NaIBr2 [P63/mmc] | hybrid DFT (HSE06) | mean atomic volume 39 Å³/atom